Simulation summary

Task: estimate the LAK on r2SCAN geometries result for Sb-substituted ZnTe (F-43m, Te-site dopant fraction 6.25%, dopant concentration 1.1×10²¹ cm⁻³) (without spin-orbit coupling, r2SCAN+rVV10 cell size and shape kept as before doping, periodically spaced neutral dopants) (remark: not checked against measurements).
Answer: energy of the conduction valley at L relative to the band edge (undoped host) 0.256 eV and change on doping in the energy of the conduction valley at L relative to the band edge -0.025 eV

Q: What does TASK on r2SCAN geometries give for GaAs (F-43m) with Sn on 1.56% of the As sites (3.4×10²⁰ cm⁻³) (periodic array of neutral dopants, at the undoped r2SCAN lattice, no spin-orbit coupling) (remark: not checked against measurements; its carriers are neither clearly free nor bound)?
A: The energy of the conduction valley at L relative to the band edge (undoped host) is 0.338 eV and the change on doping in the energy of the conduction valley at L relative to the band edge is -0.008 eV.

Q: What does LAK on r2SCAN geometries give for Sb-substituted GaAs (F-43m, As-site dopant fraction 6.25%, dopant concentration 1.4×10²¹ cm⁻³) (periodically repeated neutral dopants, lattice constants fixed at the undoped r2SCAN values, no SOC) (remark: not checked against measurements)?
A: The energy of the conduction valley at L relative to the band edge (undoped host) is 0.276 eV and the change on doping in the energy of the conduction valley at L relative to the band edge is -0.034 eV.

Q: What does LAK on r2SCAN geometries give for P-substituted ZnTe (F-43m, Te-site dopant fraction 6.25%, dopant concentration 1.1×10²¹ cm⁻³) (without spin-orbit coupling, r2SCAN+rVV10 cell size and shape kept as before doping, periodically spaced neutral dopants) (remark: not checked against measurements)?
A: The energy of the conduction valley at L relative to the band edge (undoped host) is 0.256 eV and the change on doping in the energy of the conduction valley at L relative to the band edge is 0.043 eV.

Q: What does HSE06 on r2SCAN geometries give for Ge-substituted GaP (F-43m, Ga-site dopant fraction 6.25%, dopant concentration 1.5×10²¹ cm⁻³) (periodically repeated neutral dopants, lattice constants fixed at the undoped r2SCAN values, no SOC) (remark: not checked against measurements; its carriers are neither clearly free nor bound)?
A: The energy of the conduction valley at L relative to the band edge (undoped host) is 0.238 eV and the energy of the conduction valley at Γ relative to the band edge (undoped host) is 0.505 eV.

Task: estimate the r²SCAN result for bulk GaP (F-43m) in which 3.12% of the gallium sites are occupied by indium (impurity density 7.7×10²⁰ cm⁻³) (periodically repeated neutral dopants, lattice constants fixed at the undoped r2SCAN values, no SOC) (remark: not checked against measurements).
Answer: energy of the conduction valley at L relative to the band edge (undoped host) 0.184 eV, change on doping in the energy of the conduction valley at L relative to the band edge -0.007 eV, energy of the conduction valley at Γ relative to the band edge (undoped host) 0.486 eV and change on doping in the energy of the conduction valley at Γ relative to the band edge -0.001 eV

Q: What does LAK on r2SCAN geometries give for bulk SiGe (F-43m) in which 3.12% of the germanium sites are occupied by magnesium (impurity density 7.3×10²⁰ cm⁻³) (ordered alloy, neutral dopants in a periodic supercell, undoped r2SCAN lattice parameters, without SOC) (remark: not checked against measurements; its carriers are neither clearly free nor bound)?
A: The energy of the conduction valley at L relative to the band edge (undoped host) is 0.451 eV and the change on doping in the energy of the conduction valley at L relative to the band edge is 0.019 eV.

Q: What does r²SCAN give for AlSb (F-43m) with Zn on 3.12% of the Al sites (5.4×10²⁰ cm⁻³) (periodic array of neutral dopants, at the undoped r2SCAN+rVV10 lattice, no spin-orbit coupling) (remark: not checked against measurements)?
A: The energy of the conduction valley at L relative to the band edge (undoped host) is 0.229 eV, the change on doping in the energy of the conduction valley at L relative to the band edge is -0.007 eV, the energy of the conduction valley at Γ relative to the band edge (undoped host) is 0.626 eV and the change on doping in the energy of the conduction valley at Γ relative to the band edge is -0.013 eV.

Task: estimate the HSE06 on r2SCAN geometries result for Hf-substituted GaAs (F-43m, Ga-site dopant fraction 6.25%, dopant concentration 1.4×10²¹ cm⁻³) (periodically repeated neutral dopants, lattice constants fixed at the undoped r2SCAN values, no SOC) (remark: not checked against measurements).
Answer: energy of the conduction valley at L relative to the band edge (undoped host) 0.414 eV and change on doping in the energy of the conduction valley at L relative to the band edge -0.090 eV

Q: What does TASK on r2SCAN geometries give for Sn-substituted GaAs (F-43m, As-site dopant fraction 6.25%, dopant concentration 1.4×10²¹ cm⁻³) (periodically repeated neutral dopants, lattice constants fixed at the undoped r2SCAN values, no SOC) (remark: not checked against measurements)?
A: The energy of the conduction valley at L relative to the band edge (undoped host) is 0.340 eV and the change on doping in the energy of the conduction valley at L relative to the band edge is -0.034 eV.

Q: What does r²SCAN give for bulk GaAs (F-43m) in which 1.56% of the arsenic sites are occupied by phosphorus (impurity density 3.4×10²⁰ cm⁻³) (periodically repeated neutral dopants, lattice constants fixed at the undoped r2SCAN values, no SOC) (remark: not checked against measurements)?
A: The energy of the conduction valley at L relative to the band edge (undoped host) is 0.410 eV and the change on doping in the energy of the conduction valley at L relative to the band edge is -0.003 eV.

Task: estimate the TASK on r2SCAN geometries result for bulk SiGe (F-43m) in which 1.56% of the germanium sites are occupied by selenium (impurity density 3.7×10²⁰ cm⁻³) (ordered alloy, neutral dopants in a periodic supercell, undoped r2SCAN lattice parameters, without SOC) (remark: not checked against measurements; its carriers are neither clearly free nor bound).
Answer: energy of the conduction valley at L relative to the band edge (undoped host) 0.541 eV

Task: estimate the TASK on r2SCAN geometries result for GaAs (F-43m) with Zr on 6.25% of the Ga sites (1.4×10²¹ cm⁻³) (periodic array of neutral dopants, at the undoped r2SCAN lattice, no spin-orbit coupling) (remark: not checked against measurements).
Answer: energy of the conduction valley at L relative to the band edge (undoped host) 0.340 eV and change on doping in the energy of the conduction valley at L relative to the band edge -0.100 eV

Task: estimate the r²SCAN result for bulk GaAs (F-43m) in which 1.56% of the gallium sites are occupied by boron (impurity density 3.4×10²⁰ cm⁻³) (periodically repeated neutral dopants, lattice constants fixed at the undoped r2SCAN values, no SOC) (remark: not checked against measurements).
Answer: energy of the conduction valley at L relative to the band edge (undoped host) 0.410 eV and change on doping in the energy of the conduction valley at L relative to the band edge 0.017 eV